Relaxed structures from a DFT study of these cases:
- an N vacancy with added H near the interface of SiO2 on the polar faces of Al0.25Ga0.75N
- an N vacancy near the interface of SiO2 on the polar faces of Al0.25Ga0.75N

They can include metastable forms and reference structures, such as a clean host or a free molecule. Learned potentials proposed many of the starting structures, and made any amorphous part.

A periodic cell (Al20Ga59H7N74O73Si33, charge -4), relaxed in r2SCAN:
266
Lattice="11.4786 0 0 -0.4415 11.4701 0 0.8757 -0.6175 24.9292" pbc="T T T"
N 2.28 8.875 0.376
N 8.476 7.218 0.481
N 4.611 11.085 0.53
N 9.384 4.191 0.615
N 0.14 6.475 0.643
N 5.411 7.958 0.632
N 6.227 4.923 0.679
N 3.282 5.744 0.66
N 1.857 0.441 0.799
N 7.208 1.936 0.8
N 1.016 3.423 0.789
N 10.745 9.598 0.784
N 7.775 10.357 0.779
N 10.362 1.164 0.868
N 4.112 2.725 0.885
Ga 8.013 5.434 1.233
Ga 1.903 7.061 1.23
Ga 10.283 7.746 1.214
Ga 4.075 9.323 1.184
Ga 6.779 0.119 1.313
Ga 3.728 0.876 1.273
Ga 11.136 4.73 1.302
Al 5.003 6.201 1.339
Ga 7.198 8.551 1.294
Al 1.039 10.094 1.253
Al 0.58 1.688 1.42
Ga 8.995 2.427 1.36
Ga 2.768 4.004 1.39
Al 9.475 10.885 1.394
Ga 5.887 3.2 1.452
N 1.087 10.017 3.147
N 6.756 0.128 3.24
N 3.705 0.892 3.222
N 11.15 4.729 3.229
N 8.01 5.48 3.196
N 4.985 6.251 3.227
N 1.956 7.048 3.198
N 10.257 7.754 3.167
N 7.134 8.518 3.215
N 4.087 9.256 3.161
N 9.429 10.829 3.247
N 0.611 1.685 3.268
N 8.956 2.448 3.283
N 5.881 3.248 3.348
N 2.787 4.036 3.306
Al 5.397 8.022 3.849
Ga 10.764 9.536 3.841
Ga 1.933 0.365 3.859
Ga 10.303 1.162 3.891
Ga 7.188 1.922 3.925
Ga 4.097 2.688 3.925
Ga 1.011 3.479 3.926
Ga 9.376 4.248 3.902
Al 6.294 5.01 3.901
Al 3.239 5.783 3.887
Ga 0.149 6.517 3.862
Ga 8.496 7.255 3.872
Al 2.366 8.794 3.856
Ga 7.643 10.31 3.881
Ga 4.549 11.056 3.884
N 5.381 8.06 5.739
N 1.915 0.377 5.775
N 10.285 1.155 5.798
N 7.165 1.894 5.832
N 4.08 2.686 5.839
N 0.969 3.497 5.836
N 9.426 4.261 5.827
N 6.295 5.008 5.777
N 3.203 5.793 5.769
N 0.174 6.492 5.809
N 8.501 7.276 5.801
N 2.391 8.775 5.755
N 10.748 9.544 5.761
N 7.601 10.338 5.801
N 4.574 11.046 5.815
Al 6.744 0.13 6.415
Ga 0.585 1.665 6.437
Ga 8.954 2.442 6.431
Al 1.915 7.031 6.428
Ga 1.038 10.058 6.438
Ga 9.403 10.821 6.417
Ga 3.683 0.871 6.494
Ga 5.855 3.221 6.49
Ga 2.759 4 6.471
Al 11.162 4.749 6.457
Ga 8.049 5.496 6.506
Ga 4.972 6.278 6.506
Ga 10.284 7.774 6.452
Ga 7.146 8.537 6.471
Al 4.122 9.306 6.461
N 6.784 0.168 8.244
N 0.596 1.633 8.34
N 8.953 2.452 8.326
N 11.152 4.737 8.329
N 1.916 7.02 8.303
N 4.175 9.29 8.344
N 9.404 10.811 8.323
N 3.644 0.913 8.405
N 5.812 3.256 8.416
N 2.778 3.967 8.387
N 7.993 5.471 8.437
N 10.254 7.787 8.372
N 7.104 8.497 8.406
N 1.033 10.11 8.351
N 5.01 6.259 8.467
Ga 10.267 1.147 8.938
Ga 7.603 10.326 8.938
Al 1.902 0.391 9.019
Ga 7.18 1.931 8.983
Al 4.056 2.684 9.01
Ga 0.997 3.429 9.021
Ga 9.386 4.213 9.027
Ga 0.135 6.533 8.986
Ga 2.382 8.84 8.991
Al 6.275 4.976 9.134
Ga 3.216 5.743 9.105
Ga 8.488 7.27 9.091
Al 5.378 8.025 9.133
Ga 10.749 9.576 9.054
Ga 4.622 11.134 9.172
N 1.758 0.436 10.827
N 10.181 1.168 10.837
N 4.012 2.76 10.819
N 7.551 10.31 10.836
N 7.189 1.918 10.888
N 0.922 3.374 10.942
N 9.388 4.14 10.94
N 0.161 6.564 10.909
N 2.376 8.781 10.872
N 8.493 7.242 11.018
N 10.662 9.592 10.971
N 6.304 4.941 11.076
N 3.14 5.775 11.095
N 5.356 7.929 11.062
Ga 6.448 0.069 11.352
Al 1.864 7.102 11.411
Ga 9.304 10.85 11.397
Al 0.464 1.584 11.462
Al 8.902 2.381 11.542
Ga 5.769 3.083 11.504
Ga 11.17 4.737 11.506
Ga 7.148 8.552 11.6
Ga 2.703 3.885 11.664
Ga 8.125 5.436 11.684
Ga 10.271 7.827 11.709
Ga 3.561 0.853 11.825
Ga 4.963 6.154 11.833
Al 3.933 8.957 11.9
Ga 1.023 10.188 11.869
H 4.759 10.195 12.367
O 6.931 0.073 13.128
O 11.637 1.179 13.132
O 5.435 2.446 13.16
H 2.618 3.814 13.194
H 10.374 7.836 13.237
O 9.195 2.218 13.258
O 11.348 5.127 13.277
O 8.651 5.302 13.44
O 3.013 8.342 13.35
O 7.486 8.994 13.35
O 5.04 6.156 13.724
O 9.029 11.119 13.715
Si 10.226 1.163 13.898
Si 7.429 10.506 13.885
Si 10.058 5.229 14.211
Si 5.306 2.394 14.714
Si 3.162 8.89 14.873
O 4.134 10.186 14.899
O 3.769 2.703 15.153
O 6.383 3.518 15.197
Si 4.406 6.245 15.198
O 10.192 4.01 15.289
O 3.095 5.255 15.288
O 10.124 6.515 15.257
O 6.817 10.463 15.414
O 10.63 1.469 15.457
O 5.642 1.051 15.551
O 1.219 3.265 15.708
O 3.875 7.698 15.678
Si 5.292 10.934 15.744
Si 2.761 3.757 15.802
O 1.817 9.225 15.764
Si 11.136 2.926 15.986
O 7.943 5.387 16.226
Si 7.28 3.901 16.435
Si 9.057 6.564 16.441
O 5.406 6.003 16.496
O 8.592 8.131 16.63
O 10.874 9.549 16.672
O 8.342 2.771 16.885
Si 0.942 9.262 17.109
O 4.956 10.56 17.299
O 3.129 3.78 17.376
Si 9.435 9.295 17.382
O 10.824 2.953 17.607
O 6.3 3.968 17.747
O 8.575 10.65 17.665
O 9.664 6.183 17.908
Si 5.813 5.492 17.975
O 1.019 7.874 17.99
O 1.439 10.464 18.127
Si 9.31 2.822 18.186
Si 5.415 -0.438 18.828
Si 3.196 4.559 18.758
O 7.099 6.155 18.776
O 1.9 5.506 18.928
O 4.509 5.508 18.928
O 9.845 8.81 18.884
Si 8.51 -0.031 19.01
O 4.492 0.89 19.022
O 9.123 1.458 19.027
Si 8.649 5.677 19.067
O 6.923 0.01 19.171
O 8.874 4.065 19.158
Si 1.47 7.014 19.293
Si 1.672 -0.457 19.647
O 3.291 3.361 19.82
O 4.486 9.769 19.757
O 2.105 1.079 19.897
O 2.755 7.747 19.947
Si 3.569 1.792 20.015
O 11.162 10.845 20.059
Si 9.974 9.764 20.186
O 8.626 10.632 20.315
O 9.106 6.376 20.447
O 11.756 6.811 20.397
Si 3.317 9.088 20.655
O 2.096 10.148 20.701
Si 10.366 7.086 21.161
O 10.223 8.687 21.343
O 4.348 1.841 21.424
O 5.789 -0.275 22.051
O 3.663 8.684 22.197
Si 5.258 1.149 22.54
O 10.243 6.5 22.699
O 6.179 8.645 23.09
O 5.335 4.179 23.182
O 11.505 4.255 23.215
O 1.562 7.342 23.17
O 6.458 1.948 23.282
O 10.196 1.932 23.311
O 8.777 4.101 23.287
O 2.75 4.754 23.272
O 1.548 0.91 23.416
O 7.441 6.285 23.358
O 8.198 -0.539 23.497
O 4.716 6.612 23.467
Si 2.693 8.419 23.498
O 8.756 8.369 23.493
Ga 6.016 10.373 23.505
O 10.331 10.392 23.538
Ga 1.171 5.602 23.634
O 2 9.906 23.572
O 4.125 0.681 23.677
Si 10.205 3.478 23.735
Ga 7.017 3.732 23.68
Si 8.984 6.795 23.691
Ga 11.286 0.626 23.836
Si 4.203 5.096 23.797
Si 6.172 7.253 23.793
Si 8.866 9.895 23.947
Si 2.709 -0.024 23.978
H 8.046 1.286 24.705
H 1.919 2.799 24.694
H 11.57 9.061 24.692
H 5.063 2.155 24.802

A periodic cell (Al20Ga59H7N74O73Si33, charge -3, net moment 1 μB), relaxed in r2SCAN:
266
Lattice="11.4786 0 0 -0.4415 11.4701 0 0.8757 -0.6175 24.9292" pbc="T T T"
N 2.287 8.866 0.383
N 8.484 7.206 0.484
N 4.62 11.077 0.535
N 9.394 4.181 0.625
N 5.417 7.95 0.639
N 6.234 4.914 0.692
N 3.293 5.734 0.671
N 0.152 6.466 0.654
N 1.867 0.432 0.811
N 7.217 1.927 0.812
N 1.026 3.413 0.801
N 10.755 9.589 0.797
N 7.783 10.349 0.791
N 10.372 1.155 0.88
N 4.121 2.714 0.901
Ga 8.021 5.425 1.234
Ga 1.915 7.054 1.237
Ga 10.291 7.735 1.214
Ga 4.082 9.316 1.188
Ga 6.784 0.109 1.317
Ga 3.738 0.864 1.28
Ga 11.145 4.721 1.306
Al 5.013 6.195 1.346
Ga 7.205 8.541 1.295
Al 1.051 10.084 1.26
Al 0.59 1.678 1.427
Ga 9.004 2.418 1.363
Ga 2.778 3.996 1.397
Al 9.484 10.876 1.4
Ga 5.896 3.191 1.46
N 3.716 0.882 3.238
N 11.161 4.717 3.241
N 8.016 5.47 3.207
N 4.994 6.244 3.242
N 1.967 7.036 3.219
N 10.265 7.743 3.178
N 7.138 8.509 3.226
N 4.096 9.247 3.179
N 1.099 10.007 3.163
N 6.764 0.121 3.253
N 0.624 1.673 3.281
N 8.966 2.438 3.294
N 2.799 4.026 3.32
N 9.438 10.82 3.26
N 5.89 3.24 3.362
Ga 10.774 9.524 3.836
Ga 1.946 0.354 3.863
Ga 10.314 1.154 3.888
Ga 7.197 1.914 3.925
Ga 4.108 2.678 3.928
Ga 1.024 3.468 3.926
Ga 9.384 4.24 3.898
Al 6.301 5.001 3.904
Al 3.251 5.772 3.894
Ga 0.158 6.505 3.857
Ga 8.5 7.246 3.865
Al 5.404 8.014 3.854
Al 2.378 8.782 3.861
Ga 7.65 10.3 3.875
Ga 4.559 11.045 3.886
N 1.933 0.364 5.796
N 10.302 1.146 5.806
N 7.175 1.889 5.841
N 0.985 3.482 5.847
N 9.435 4.252 5.834
N 6.299 5 5.792
N 3.216 5.776 5.79
N 0.181 6.475 5.821
N 8.502 7.264 5.809
N 5.386 8.055 5.758
N 2.403 8.762 5.779
N 10.759 9.531 5.771
N 7.61 10.326 5.808
N 4.587 11.036 5.831
N 4.094 2.674 5.854
Al 6.758 0.125 6.407
Ga 0.602 1.655 6.431
Ga 8.965 2.435 6.416
Al 11.172 4.728 6.446
Al 1.921 7.011 6.416
Ga 10.284 7.754 6.426
Ga 1.046 10.046 6.426
Ga 9.411 10.813 6.39
Ga 3.705 0.863 6.494
Ga 5.864 3.214 6.492
Ga 2.773 3.98 6.475
Ga 8.056 5.483 6.498
Ga 4.985 6.274 6.51
Ga 7.152 8.527 6.466
Al 4.132 9.304 6.467
N 6.806 0.166 8.242
N 0.621 1.619 8.349
N 8.974 2.441 8.321
N 11.165 4.707 8.327
N 1.917 6.994 8.309
N 9.412 10.805 8.31
N 3.674 0.903 8.422
N 5.823 3.253 8.435
N 2.794 3.941 8.407
N 7.998 5.458 8.444
N 10.241 7.764 8.363
N 7.098 8.492 8.421
N 4.168 9.298 8.379
N 1.034 10.092 8.372
N 5.022 6.271 8.495
Ga 10.286 1.139 8.918
Ga 2.384 8.794 8.928
Ga 7.619 10.315 8.913
Al 1.938 0.397 8.987
Ga 7.202 1.938 8.963
Al 4.079 2.667 9.044
Ga 1.011 3.412 9.028
Ga 9.394 4.202 9.013
Ga 0.117 6.499 8.95
Ga 10.71 9.545 8.972
Al 6.281 4.975 9.14
Ga 3.236 5.715 9.081
Ga 8.474 7.251 9.078
Al 5.375 8.043 9.151
Ga 4.653 11.156 9.189
N 1.76 0.368 10.816
N 10.203 1.153 10.819
N 7.611 10.287 10.82
N 7.23 1.936 10.886
N 4.04 2.741 10.861
N 9.392 4.132 10.932
N 11.587 6.506 10.877
N 2.247 8.718 10.871
N 0.942 3.321 10.968
N 8.476 7.237 11.017
N 10.651 9.546 10.957
N 6.297 4.97 11.1
N 3.148 5.775 11.073
N 5.285 8.041 11.124
Ga 6.552 0.093 11.247
Ga 0.971 10.091 11.236
Al 1.802 6.992 11.343
Ga 9.317 10.861 11.414
Al 0.474 1.528 11.476
Al 8.939 2.384 11.52
Ga 5.794 3.088 11.516
Ga 11.166 4.681 11.511
Ga 7.147 8.554 11.605
Ga 2.725 3.881 11.67
Ga 8.127 5.423 11.688
Ga 10.244 7.755 11.704
Ga 4.948 6.199 11.844
Al 3.803 9.034 11.92
H 3.967 10.595 12.133
Ga 3.436 1.078 12.33
O 6.753 -0.147 13.054
O 11.615 0.957 13.1
O 5.483 2.33 13.149
O 9.248 2.207 13.231
H 2.648 3.917 13.202
H 10.46 7.879 13.219
O 11.382 5.148 13.261
O 8.695 5.317 13.427
O 2.878 8.539 13.386
O 7.49 8.918 13.369
O 4.967 6.216 13.719
O 8.941 11.106 13.664
Si 10.217 1.107 13.888
Si 7.363 10.438 13.867
Si 10.097 5.24 14.211
Si 5.358 2.418 14.716
Si 3.131 8.98 14.927
O 4.139 10.246 14.915
O 3.836 2.786 15.141
O 6.457 3.549 15.108
Si 4.363 6.287 15.209
O 10.159 6.528 15.249
O 10.229 4.003 15.261
O 3.062 5.289 15.32
O 10.647 1.452 15.424
O 6.805 10.47 15.404
O 5.69 1.094 15.582
O 1.246 3.227 15.668
O 3.826 7.744 15.664
Si 2.77 3.773 15.813
O 1.801 9.335 15.808
Si 5.299 10.973 15.779
Si 11.158 2.91 15.966
O 7.964 5.423 16.183
Si 7.313 3.934 16.385
Si 9.079 6.593 16.427
O 5.398 6.054 16.471
O 8.612 8.157 16.609
O 10.861 9.605 16.683
O 8.364 2.799 16.846
Si 0.919 9.323 17.157
O 4.956 10.591 17.32
O 3.105 3.768 17.388
Si 9.423 9.326 17.391
O 10.84 2.938 17.58
O 6.292 3.986 17.662
O 8.533 10.662 17.665
Si 5.812 5.505 17.941
O 9.673 6.203 17.892
O 1.013 7.913 17.992
Si 9.32 2.83 18.16
O 1.41 10.514 18.176
O 7.104 6.154 18.738
Si 3.187 4.571 18.761
Si 5.399 -0.407 18.857
O 1.903 5.537 18.909
O 4.514 5.506 18.896
O 9.843 8.845 18.887
Si 8.491 -0.011 19.017
O 4.462 0.912 19.036
O 9.121 1.472 19.002
Si 8.655 5.688 19.048
O 8.884 4.077 19.122
O 6.906 0.055 19.186
Si 1.465 7.04 19.293
Si 1.657 -0.425 19.707
O 3.282 3.387 19.837
O 4.476 9.79 19.766
O 2.75 7.771 19.943
O 2.092 1.108 19.959
Si 3.56 1.818 20.05
O 11.147 10.866 20.114
Si 9.958 9.782 20.206
O 8.608 10.651 20.317
O 9.101 6.383 20.429
O 11.746 6.831 20.387
Si 3.313 9.102 20.671
O 2.094 10.164 20.733
Si 10.356 7.09 21.159
O 10.195 8.689 21.347
O 4.365 1.864 21.441
O 5.793 -0.27 22.054
O 3.668 8.68 22.202
Si 5.266 1.152 22.555
O 10.236 6.492 22.687
O 6.183 8.637 23.091
O 5.346 4.177 23.186
O 11.511 4.252 23.222
O 1.569 7.333 23.173
O 6.468 1.942 23.302
O 10.203 1.925 23.32
O 8.787 4.1 23.299
O 2.76 4.739 23.282
O 1.554 0.901 23.427
O 7.441 6.275 23.362
O 8.205 -0.549 23.505
O 4.715 6.608 23.476
Si 2.7 8.41 23.506
O 8.758 8.358 23.508
Ga 6.021 10.366 23.504
Ga 1.184 5.592 23.642
O 2.007 9.897 23.584
O 10.338 10.382 23.55
O 4.13 0.678 23.684
Si 10.214 3.471 23.742
Ga 7.026 3.729 23.69
Si 8.986 6.781 23.693
Ga 11.293 0.617 23.844
Si 4.212 5.087 23.805
Si 6.174 7.246 23.797
Si 2.716 -0.032 23.988
Si 8.871 9.885 23.957
H 8.052 1.28 24.716
H 1.931 2.788 24.706
H 11.581 9.055 24.705
H 5.073 2.145 24.818

A periodic cell (Al20Ga59H7N74O73Si33), relaxed in r2SCAN:
266
Lattice="11.4786 0 0 -0.4415 11.4701 0 0.8757 -0.6175 24.9292" pbc="T T T"
N 2.28 8.84 0.417
N 8.471 7.182 0.49
N 4.599 11.057 0.554
N 9.379 4.159 0.653
N 6.221 4.896 0.716
N 3.275 5.719 0.688
N 0.137 6.447 0.667
N 5.404 7.929 0.655
N 1.851 0.412 0.837
N 7.199 1.905 0.833
N 1.012 3.395 0.815
N 10.734 9.56 0.812
N 7.759 10.32 0.812
N 10.352 1.136 0.901
N 4.107 2.7 0.925
Ga 8.007 5.404 1.23
Ga 1.898 7.031 1.232
Ga 10.272 7.711 1.207
Ga 4.072 9.294 1.184
Ga 6.768 0.086 1.311
Ga 3.718 0.849 1.269
Ga 11.131 4.7 1.301
Al 4.997 6.174 1.348
Ga 7.191 8.516 1.286
Al 1.03 10.064 1.251
Al 0.572 1.658 1.427
Ga 8.986 2.393 1.367
Ga 2.761 3.979 1.395
Al 9.463 10.854 1.395
Ga 5.884 3.171 1.466
N 3.697 0.857 3.247
N 11.144 4.693 3.248
N 8.002 5.448 3.214
N 1.947 7.014 3.225
N 10.248 7.719 3.183
N 7.125 8.484 3.23
N 4.078 9.225 3.186
N 1.077 9.983 3.17
N 6.744 0.093 3.261
N 0.603 1.649 3.291
N 8.942 2.41 3.31
N 2.781 4.001 3.329
N 4.977 6.22 3.251
N 9.417 10.795 3.268
N 5.877 3.21 3.378
Ga 1.925 0.329 3.844
Ga 0.14 6.481 3.84
Al 5.39 7.989 3.84
Ga 10.754 9.502 3.82
Ga 10.294 1.129 3.877
Ga 7.176 1.88 3.928
Ga 4.091 2.655 3.913
Ga 1.007 3.443 3.913
Ga 9.365 4.214 3.885
Al 6.287 4.976 3.894
Al 3.234 5.748 3.883
Ga 8.483 7.221 3.853
Al 2.357 8.759 3.852
Ga 7.629 10.276 3.868
Ga 4.542 11.021 3.874
N 1.908 0.337 5.795
N 10.28 1.12 5.808
N 0.969 3.454 5.845
N 9.412 4.222 5.831
N 6.284 4.972 5.792
N 3.198 5.751 5.792
N 0.16 6.451 5.817
N 8.483 7.24 5.803
N 5.371 8.028 5.756
N 2.378 8.737 5.786
N 10.738 9.509 5.768
N 7.581 10.307 5.821
N 4.564 11.007 5.836
N 7.15 1.848 5.863
N 4.077 2.648 5.854
Al 6.724 0.09 6.426
Ga 3.681 0.836 6.449
Ga 0.577 1.631 6.409
Ga 8.944 2.407 6.402
Ga 2.755 3.953 6.446
Al 11.151 4.699 6.419
Al 1.899 6.982 6.399
Ga 10.264 7.732 6.4
Ga 7.139 8.502 6.447
Al 4.111 9.271 6.436
Ga 1.021 10.021 6.407
Ga 9.388 10.787 6.371
Ga 5.851 3.188 6.47
Ga 8.041 5.459 6.479
Ga 4.972 6.246 6.481
N 6.731 0.114 8.306
N 0.597 1.591 8.345
N 8.941 2.402 8.318
N 11.147 4.67 8.305
N 1.9 6.963 8.311
N 10.222 7.746 8.343
N 9.383 10.777 8.301
N 3.646 0.873 8.399
N 5.81 3.225 8.434
N 2.785 3.907 8.396
N 7.988 5.432 8.432
N 7.091 8.468 8.411
N 4.146 9.258 8.367
N 1.012 10.07 8.383
N 5.016 6.243 8.483
Al 1.907 0.376 8.929
Ga 10.258 1.106 8.897
Ga 0.078 6.465 8.905
Ga 2.359 8.761 8.889
Ga 7.609 10.278 8.915
Ga 7.178 1.909 8.959
Al 4.075 2.642 8.972
Ga 0.991 3.391 9.001
Ga 9.377 4.17 8.988
Ga 3.236 5.68 9.034
Ga 10.678 9.519 8.958
Al 6.28 4.949 9.117
Ga 8.465 7.222 9.058
Al 5.381 8.009 9.112
Ga 4.566 11.078 9.123
N 1.865 0.37 10.826
N 10.223 1.117 10.798
N 4.037 2.625 10.83
N 11.564 6.485 10.825
N 7.609 10.27 10.827
N 7.223 1.892 10.895
N 9.386 4.103 10.905
N 2.274 8.698 10.866
N 10.664 9.548 10.949
N 0.946 3.299 10.951
N 3.153 5.715 11.042
N 8.479 7.217 10.998
N 6.284 4.927 11.087
N 5.307 8.037 11.098
Al 1.79 6.929 11.214
Ga 0.973 10.061 11.23
Ga 6.653 0.087 11.338
Al 0.469 1.524 11.462
Al 8.965 2.361 11.501
Ga 11.15 4.663 11.5
Ga 9.323 10.847 11.466
Ga 3.614 0.925 11.591
Ga 5.814 3.069 11.563
Ga 7.18 8.524 11.622
Ga 2.701 3.848 11.668
Ga 8.138 5.401 11.681
Ga 10.25 7.727 11.699
Ga 4.949 6.163 11.827
Al 3.858 8.973 11.833
H 3.817 0.155 12.897
O 6.692 -0.285 13.102
O 11.651 0.902 13.066
O 5.434 2.264 13.141
O 9.29 2.182 13.198
H 2.751 3.746 13.189
O 11.425 5.18 13.218
H 10.494 7.886 13.203
O 3.02 9.04 13.336
O 8.751 5.326 13.388
O 7.538 8.87 13.38
O 8.952 11.092 13.583
O 4.95 6.286 13.657
Si 10.259 1.094 13.878
Si 7.395 10.379 13.905
Si 10.147 5.262 14.197
Si 5.406 2.433 14.725
O 6.491 3.617 15.005
Si 3.183 9.175 14.961
O 4.251 10.362 15.087
O 3.877 2.739 15.174
O 10.279 3.995 15.196
Si 4.345 6.328 15.161
O 10.207 6.551 15.217
O 3.12 5.246 15.251
O 10.685 1.449 15.396
O 6.921 10.49 15.447
O 3.702 7.768 15.493
O 5.872 1.168 15.616
O 1.288 3.209 15.632
Si 2.809 3.756 15.822
O 1.836 9.488 15.816
Si 11.196 2.918 15.947
Si 5.452 11.059 15.903
O 7.994 5.494 16.106
Si 7.336 4.006 16.309
O 5.397 6.198 16.411
Si 9.122 6.648 16.401
O 8.691 8.22 16.589
O 10.902 9.701 16.72
O 8.376 2.87 16.799
Si 0.963 9.408 17.186
O 3.099 3.814 17.394
Si 9.467 9.382 17.427
O 5.146 10.683 17.433
O 10.851 2.977 17.542
O 6.272 4.076 17.543
O 8.539 10.689 17.723
Si 5.827 5.596 17.87
O 9.7 6.235 17.86
O 1.062 7.969 17.972
Si 9.326 2.882 18.125
O 1.478 10.566 18.225
O 7.128 6.217 18.665
Si 3.224 4.631 18.762
O 4.538 5.589 18.832
O 1.941 5.596 18.928
O 9.896 8.888 18.915
Si 5.491 -0.355 18.983
O 9.157 1.53 18.975
Si 8.667 5.736 19.013
Si 8.548 0.044 19.081
O 4.518 0.939 19.129
O 8.879 4.124 19.083
Si 1.481 7.099 19.294
O 6.978 0.128 19.355
Si 1.727 -0.355 19.75
O 3.382 3.456 19.841
O 4.554 9.797 19.816
O 2.114 1.199 19.96
O 2.734 7.859 19.975
Si 3.592 1.881 20.089
Si 10.024 9.814 20.245
O 11.236 10.87 20.183
O 9.1 6.422 20.403
O 11.748 6.87 20.371
O 8.706 10.725 20.371
Si 3.356 9.158 20.709
O 2.21 10.296 20.792
Si 10.357 7.11 21.149
O 10.204 8.703 21.383
O 4.332 1.913 21.52
O 5.775 -0.25 22.073
O 3.676 8.699 22.245
Si 5.244 1.163 22.594
O 10.226 6.476 22.674
O 6.174 8.629 23.121
O 5.343 4.179 23.206
O 1.574 7.308 23.196
O 8.78 4.109 23.341
O 11.503 4.226 23.26
O 2.745 4.71 23.308
O 6.446 1.935 23.368
O 10.165 1.904 23.358
O 7.422 6.254 23.374
O 8.187 -0.561 23.543
O 1.536 0.883 23.462
O 4.691 6.604 23.501
O 8.742 8.33 23.53
Si 2.697 8.39 23.521
Ga 6.004 10.361 23.499
Ga 1.172 5.572 23.638
O 1.978 9.863 23.641
O 10.324 10.355 23.602
O 4.12 0.645 23.728
Ga 7.018 3.723 23.698
Si 8.976 6.75 23.681
Ga 11.27 0.598 23.847
Si 10.2 3.452 23.763
Si 4.197 5.076 23.812
Si 6.16 7.23 23.803
Si 2.699 -0.057 24.005
Si 8.85 9.858 23.97
H 8.032 1.262 24.736
H 1.916 2.767 24.718
H 11.558 9.032 24.72
H 5.077 2.135 24.842
